DFT results

We ran DFT (LDA) on orthorhombic In2GaP3 (Cmc21, No. 36) and found that its electron band mass is 0.07 m_0.
We ran r2SCAN+D3(BJ) on a two-dimensional (2D) nanosheet of 1T-hafnium disulphide (P-3m1, No. 164) (4 monolayers) and found that its electron band mass is 0.47 m_0.
We ran r2SCAN+rVV10 on a sheet of 3R-MoS2 (R3m) (1 layer) and found that its electron band mass is 0.47 m_0.
When a two-dimensional (2D) nanosheet of monoclinic Hf2ZrTiS8 (C2/m, No. 12) (1 monolayer) is calculated with PBE+D3(BJ), the electron band mass is 0.52 m_0.